Simulation summary

## the reaction SiF3N(CH3)2* → N(CH3)2* + SiF3* on Ni/Si-terminated NiSi(010) (axes b < a < c)
r²SCAN+rVV10//rev-vdW-DF2 results
remark: not checked against measurements
reaction energy with each species adsorbed separately: -0.75 eV

## outward diffusion of N at the Pt(111) surface, the most weakly bound atom of an adsorbed layer of 10.6 N atoms/nm² (5 per cell), with the others left on the surface, from its most stable site 2.15 to 4.3 Å deep to that up to 2.15 Å deep
r²SCAN+rVV10 + harmonic transition-state theory on rescaled rev-vdW-DF2 geometries and vibrations results
remark: not checked against measurements
log₁₀(k/s⁻¹) at 200 °C: -7.0
log₁₀(k/s⁻¹) at 300 °C: -3.4
log₁₀(k/s⁻¹) at 400 °C: -0.9